Simulation summary

r²SCAN gives the (1 0 -1) surface of PSb₃₁Si₁₆Zn₁₆ in C2 a surface formation energy of 0.68 J/m^2.

BEEF-vdW, on RPBE's structures gives the (0 0 1) surface of Cu₉Si₄Sr in I4/mcm (slab: large) an E_ads(H) from BEEF-vdW of -0.02 eV, an E_ads(S) from BEEF-vdW of -1.50 eV and a BEEF-vdW adsorption energy of H relative to that of S of 1.49 eV.

the study of a defect in HSE06 (with r²SCAN+rVV10's lattice and size correction) gives Fe in an interstitial position in 2H-tungsten disulfide in P6₃/mmc a depth of the defect donor level from the conduction band edge (HSE06 hybrid functional) of 0.16 eV and an ionisation energy of the defect's deepest level with respect to the nearer band edge (HSE06) of 0.16 eV.

r²SCAN+rVV10 gives Ag₃S₂SbTe₂ in C2 a net magnetization of 0.00 μB per atom.